Calculated properties

At the HSE06+D3 level, Ge₂Sn₃S₂Se₈ [P3m1, trigonal] (on the lattice of Zr2Sn3S2Se8) shows a calculated smallest direct gap of 1.036 eV.
According to SevenNet-l3i5 (machine-learned potential), GaAu₃Ca₂ [R3̄m, rhombohedral] (remark: without LO-TO splitting) has a highest zone-center phonon frequency of 186 cm⁻¹.
According to AM05, WHf₂C₂N [Imm2, orthorhombic] has a density of states within about 0.2 eV of the Fermi level of 0.314 states/eV per atom.
According to MACE-MPA-0 (machine-learned potential), HgFe₄Ta [F4̄3m, cubic] has a formation energy of 0.0 eV per atom.
According to DFT-PBEsol, La4ZnAg2Ga [R-3m] (R-3m order with 100% unlike pairs) has a calculated band gap of 0.0 eV.
According to DFT (r2SCAN), Co₃Pt₂Mn [C2/m, monoclinic] (+0.75% uniaxial strain along [010]) (remark: doubtful) has a volume of 13 Å³ per atom.
At the hybrid DFT (HSE06) level, Sn₂In [I4/mmm, tetragonal] (remark: doubtful: it relaxed to a cell whose proportions differ from the given one's by over 8%) shows a formation energy of 0.1 eV per atom.
According to MS0, VSSe [Cm, monoclinic] (spins alternating (010) planes) (remark: doubtful: it includes the strain energy of another functional's geometry) has an energy relative to the ferromagnetic start of 105.8 meV per V atom.
According to DFT (r2SCAN), Ga₃Ni₂Y₂ [C2/m, monoclinic] has a density of states within about 0.2 eV of the Fermi level of 0.684 states/eV per atom.
According to SCAN, RuIr [P-3m1] (-3% biaxial strain in the (0001) plane, other dimensions held) (remark: doubtful: the average over energy may be far from the value at the Fermi level itself, and can even change the other way) has a density of states within about 0.2 eV of the Fermi level of 0.753 states/eV per atom.
At the HSE06+D3(BJ) level, C₄H₁₀O [P1, triclinic] (at 6 GPa) shows a lowest optical phonon at the zone centre (negative if imaginary) of 105.1 cm⁻¹.
At the MACE-MPA-0 (machine-learned potential) level, Hg₂Mg₂SSe₃ [P3m1, trigonal] (on the lattice of Mg2Cd2SSe3) shows an elastic constant C44 of 12.48 GPa, a Poisson's ratio (Hill average) of 0.357, a longitudinal speed of sound in a polycrystal of 3.453 km/s, a transverse speed of sound in a polycrystal of 1.629 km/s and an elastic Debye temperature of 180.2 K.